Simulation summary

At the r²SCAN level, an O atom (bonded to 1 Ga and 3 Zn; to 1 Ga and 2 Zn without the defect; 3.19 Å from the defect) at interstitial H (charge +1; as a hydroxyl; nearest metals Zn at 2.4 Å, Zn at 2.4 Å, Zn at 2.6 Å, Ga at 2.8 Å and Zn at 2.8 Å) in amorphous 1:3:6 indium-gallium-zinc oxide (remark: not checked against measurements; a learned potential made the glass; includes a lasting rearrangement of the glass; without the cell's charged background, about 0.2 eV higher per unit of positive charge; with the core hole its sign may differ) shows an initial-state O 1s binding-energy shift (relative to its element's mean in the defect-free film) of -0.30 eV and an initial-state O 1s binding-energy shift (relative to the same atom without the defect) of 0.18 eV.